First-principles data

formula, space group, theory, result
Mn9Te8, P1, r2SCAN+rVV10, conduction-band density-of-states effective mass 3.1 m₀; effective density of states for electrons at room temperature 1.4e+20 cm^-3; energy of the next same-spin conduction band above the lowest conduction band 0.01 eV; valence-band hole effective mass 0.47 m₀; density-of-states mass m_d* for holes 0.94 m₀; valence band effective density of states N_v at room temperature 2.3e+19 cm^-3
Rb5Li6B11O22, No. 5, DFT-r2SCAN, conduction-band density-of-states effective mass 0.64 m₀; effective density of states for electrons at room temperature 1.3e+19 cm^-3; ΔE to next CB 0.75 eV; valence-band hole effective mass 18 m₀; density-of-states mass m_d* for holes 13 m₀; valence band effective density of states N_v at room temperature 1.2e+21 cm^-3
Y3ScSe6, R-3, r2SCAN+rVV10, conduction-band density-of-states effective mass 6.4 m₀; effective density of states for electrons at room temperature 4.1e+20 cm^-3; ΔE to next CB 0.00 eV; valence-band hole effective mass 0.93 m₀; density-of-states mass m_d* for holes 1.5 m₀; valence band effective density of states N_v at room temperature 4.8e+19 cm^-3
C12H8F2N2, P21/c, r2SCAN+rVV10, conduction-band density-of-states effective mass 11 m₀; effective density of states for electrons at room temperature 9.7e+20 cm^-3; ΔE to next CB 0.00 eV; valence-band hole effective mass 3.7 m₀; density-of-states mass m_d* for holes 6.9 m₀; valence band effective density of states N_v at room temperature 4.5e+20 cm^-3
PdAuTeO6, No. 15, DFT-r2SCAN, conduction-band density-of-states effective mass 2.3 m₀; effective density of states for electrons at room temperature 8.5e+19 cm^-3; energy of the next same-spin conduction band above the lowest conduction band 0.08 eV; valence-band hole effective mass 2.5 m₀; density-of-states mass m_d* for holes 4.1 m₀; valence band effective density of states N_v at room temperature 2.1e+20 cm^-3
YAg3S3, R-3, DFT-r2SCAN, conduction-band density-of-states effective mass 0.41 m₀; effective density of states for electrons at room temperature 6.6e+18 cm^-3; ΔE to next CB 0.99 eV; valence-band hole effective mass 0.71 m₀; density-of-states mass m_d* for holes 1.3 m₀; valence band effective density of states N_v at room temperature 3.8e+19 cm^-3
Ba3H5Cl, No. 63, DFT-r2SCAN, conduction-band density-of-states effective mass 1.8 m₀; effective density of states for electrons at room temperature 6.2e+19 cm^-3; ΔE to next CB 0.17 eV; valence-band hole effective mass 0.92 m₀; density-of-states mass m_d* for holes 1.2 m₀; valence band effective density of states N_v at room temperature 3.1e+19 cm^-3
CsMo3O9, No. 12, r2SCAN+U, conduction-band density-of-states effective mass 7.4 m₀; effective density of states for electrons at room temperature 5e+20 cm^-3; energy of the next same-spin conduction band above the lowest conduction band 0.64 eV; valence-band hole effective mass 1.1 m₀; density-of-states mass m_d* for holes 3.3 m₀; valence band effective density of states N_v at room temperature 1.5e+20 cm^-3
Ra2Cu(PO4)2, C2/m, DFT-r2SCAN, conduction-band density-of-states effective mass 13 m₀; effective density of states for electrons at room temperature 1.2e+21 cm^-3; energy of the next same-spin conduction band above the lowest conduction band 2.35 eV; valence-band hole effective mass 21 m₀; density-of-states mass m_d* for holes 12 m₀; valence band effective density of states N_v at room temperature 1e+21 cm^-3
CoCrO4, Pnma, r2SCAN+U, conduction-band density-of-states effective mass 5.2 m₀; effective density of states for electrons at room temperature 3e+20 cm^-3; energy of the next same-spin conduction band above the lowest conduction band 0.03 eV; valence-band hole effective mass 3.3 m₀; density-of-states mass m_d* for holes 4.7 m₀; valence band effective density of states N_v at room temperature 2.5e+20 cm^-3
C5H4ClN3O2, No. 62, r2SCAN+rVV10, conduction-band density-of-states effective mass 7.0 m₀; effective density of states for electrons at room temperature 4.7e+20 cm^-3; ΔE to next CB 0.00 eV; valence-band hole effective mass 10 m₀; density-of-states mass m_d* for holes 17 m₀; valence band effective density of states N_v at room temperature 1.7e+21 cm^-3
KGe3As3, Pnma, r2SCAN+rVV10, conduction-band density-of-states effective mass 0.97 m₀; effective density of states for electrons at room temperature 2.4e+19 cm^-3; ΔE to next CB 0.00 eV; valence-band hole effective mass 0.71 m₀; density-of-states mass m_d* for holes 1.1 m₀; valence band effective density of states N_v at room temperature 2.9e+19 cm^-3
CoCr(BO3)2, No. 148, r2SCAN+U, conduction-band density-of-states effective mass 5.1 m₀; effective density of states for electrons at room temperature 2.9e+20 cm^-3; energy of the next same-spin conduction band above the lowest conduction band 0.05 eV; valence-band hole effective mass 4.7 m₀; density-of-states mass m_d* for holes 6.7 m₀; valence band effective density of states N_v at room temperature 4.3e+20 cm^-3
cobalt mercury thiocyanate, No. 82, DFT-r2SCAN, conduction-band density-of-states effective mass 5.9 m₀; effective density of states for electrons at room temperature 3.6e+20 cm^-3; energy of the next same-spin conduction band above the lowest conduction band 0.12 eV; spin splitting between the conduction band edges 0.42 eV; valence-band hole effective mass 5.0 m₀; density-of-states mass m_d* for holes 5.1 m₀
ZnPaF6, No. 225, DFT-r2SCAN, conduction-band density-of-states effective mass 5.2 m₀; effective density of states for electrons at room temperature 2.9e+20 cm^-3; energy of the next same-spin conduction band above the lowest conduction band 0.20 eV; spin splitting between the conduction band edges 0.32 eV; density-of-states mass m_d* for holes 34 m₀; valence band effective density of states N_v at room temperature 4.9e+21 cm^-3
C15H11BrO3S, No. 2, r2SCAN+rVV10, conduction-band density-of-states effective mass 11 m₀; effective density of states for electrons at room temperature 9.6e+20 cm^-3; ΔE to next CB 0.00 eV; valence-band hole effective mass 19 m₀; density-of-states mass m_d* for holes 12 m₀; valence band effective density of states N_v at room temperature 1e+21 cm^-3